harmonic transition-state theory on RPBE//rev-vdW-DF2 gives SiH2OC(CH3)(CHC(CH3)(O))(ads) → acac(ads) + SiH2(ads) on CoSi2(110) (Co/Si-terminated) (acac: acetylacetonate) a log10 of the forward rate constant in s⁻¹ (200 °C) of 4.4, a log10 of the forward rate constant in s⁻¹ (300 °C) of 6.1, a log10 of the forward rate constant in s⁻¹ (400 °C) of 7.2 and a log10 of the backward rate constant in s⁻¹ (300 °C, per site at unit coverages) of 5.5.